{"formula": "MgCd₂Te₃ (112̄0) surface", "sg": "P3m1", "case": "4.6 Å film", "xc": "HSE", "calculated smallest direct gap [eV]": 2.976}
{"formula": "Sn₂SiGe₃", "sg": "P3m1", "case": "As-on-Ge substitution (next to 1 Si and 3 Sn), 1 in 12", "xc": "GGA-PBEsol", "lattice constant a [Å]": 4.195, "lattice constant c [Å]": 10.31, "mean distance from the doped site to its 4 nearest neighbours [Å]": 2.607, "change in volume per atom [%]": 0.578}